First-principles data

compound  space group  system  theory  remark  result
cubic AlCuRh2  Fm-3m  -  r²SCAN-L  -  density of states within about 0.2 eV of the Fermi level 0.975 states/eV per atom; mean Fermi velocity 3.553 10⁵ m/s
tetragonal CuIn2Pd5  I4/mmm  -  HSE  doubtful  density of states within about 0.2 eV of the Fermi level 0.248 states/eV per atom
B2 AlRh  -  -  LDA  -  density of states within about 0.2 eV of the Fermi level 0.284 states/eV per atom; mean Fermi velocity 5.551 10⁵ m/s; Drude plasma energy (mean over directions) 5.020 eV; resistivity times mean free path, ρλ (mean over directions) 16.58 10⁻¹⁶ Ω m²
monoclinic InGa3P2Bi2  Pm  -  AM05  -  density of states within about 0.2 eV of the Fermi level 0.121 states/eV per atom
rhombohedral GeSiCSn  R3m  -  r²SCAN  -  density of states within about 0.2 eV of the Fermi level 0.025 states/eV per atom
Mo3WN2  Pmm2  -1% uniaxial strain along [001]  r²SCAN  -  density of states within about 0.2 eV of the Fermi level 0.349 states/eV per atom; energy relative to the unstrained cell 1.892 meV/atom; uniaxial stress, positive in tension -5.031 GPa
tetragonal Zn3IrTi4  P4/mmm  in the Sc4IrZn3 lattice  HSE  -  density of states within about 0.2 eV of the Fermi level 0.624 states/eV per atom
PbGe2  I41/amd  -  LDA  -  density of states within about 0.2 eV of the Fermi level 0.198 states/eV per atom
cubic GaRhRuZr  F-43m  -  LDA  -  density of states within about 0.2 eV of the Fermi level 0.099 states/eV per atom
blue gold (In2Au)  -  +0.8% [111] uniaxial strain  GGA-PBEsol  -  density of states within about 0.2 eV of the Fermi level 0.345 states/eV per atom; mean Fermi velocity 11.52 10⁵ m/s; energy relative to the unstrained cell 0.096 meV/atom; uniaxial stress, positive in tension 0.344 GPa
YCo2NiB  P4/mmm  on the lattice of YRh2NiB  r²SCAN+SOC  -  density of states within about 0.2 eV of the Fermi level 0.484 states/eV per atom; largest spin moment on one atom 1.641 μB; largest orbital moment on one atom, in size 0.045 μB
orthorhombic Pt2Ta  Cmcm  -  GGA-PBEsol  -  density of states within about 0.2 eV of the Fermi level 0.442 states/eV per atom
trigonal VW3C2Si2  P3m1  -  HSE  -  density of states within about 0.2 eV of the Fermi level 0.408 states/eV per atom
cubic FeSc3O  Pm-3m  (111)-plane biaxial strain: -1%  r²SCAN  -  density of states within about 0.2 eV of the Fermi level 0.922 states/eV per atom; spin polarisation near the Fermi level 40.02 %; largest spin moment on one atom 2.851 μB; energy relative to the unstrained cell 2.163 meV/atom; mean in-plane stress, positive in tension -2.242 GPa
trigonal Lu2C  P-3m1  -  HSE  -  density of states within about 0.2 eV of the Fermi level 0.448 states/eV per atom; mean Fermi velocity 2.855 10⁵ m/s
tetragonal Zn4Ni2Y  I4/mmm  -  HISS  -  density of states within about 0.2 eV of the Fermi level 0.354 states/eV per atom